Computed values

[r²SCAN on HSE06 geometries] wurtzite gallium(III) nitride, Mg_Ga defect, charge 0, spin 1/2, about C1 symmetry, nucleus: Ga with 4 N at 1.91 to 1.96 Å, 3.8 Å from the atom with the most spin, mean of 2 alike (remark: may not be the lowest state of this charge; the cell is far too small for this state; the isotropic part lacks core polarization; in a test radical the isotropic part was over 25% off the all-electron value): isotropic ⁶⁹Ga hyperfine coupling a = -19.7 MHz, axial ⁶⁹Ga hyperfine coupling b (A∥ = a + 2b) = 1.07 MHz
[DD-PBE0 on HSE06 geometries] beta-gallia, P_O defect, charge 0, spin 1/2, on the O site with 3 Ga at a mean 1.91 Å, about Cs symmetry, nucleus: Ga with 4 O at 1.84 to 1.87 Å, 3.06 Å from the atom with the most spin, mean of 2 alike (remark: this charge is never the stable one; the isotropic part lacks core polarization): isotropic ⁶⁹Ga hyperfine coupling a = -28.5 MHz, axial ⁶⁹Ga hyperfine coupling b (A∥ = a + 2b) = 1.24 MHz